C on Al's site next to a vacancy of Al in α-Al2O3 (R-3c) (charge +2, spin 2, about C1 symmetry, nucleus: Al with 6 O at 1.82 to 2.05 Å, 1.89 Å from the atom with the most spin) was studied in PBEsol on HSE06 geometries (remark: the ground state is unsure; the isotropic part lacks core polarization), where its ²⁷Al Fermi contact coupling A_iso equals -5.39 MHz and its axial part b of the aluminum-27 hyperfine interaction (A∥ = A_iso + 2b) equals 0.19 MHz.
Within PBEsol on HSE06 geometries, P on N's site in wurtzite AlN (P63mc) (charge +1, spin 1/2, about C3v symmetry, nucleus: Al with 4 N at 1.88 to 1.90 Å, 3.63 Å from the atom with the most spin, mean of 6 alike) (remark: the isotropic part lacks core polarization) is found to have a ²⁷Al Fermi contact coupling A_iso of -1.89 MHz and an axial part b of the aluminum-27 hyperfine interaction (A∥ = A_iso + 2b) of 0.27 MHz.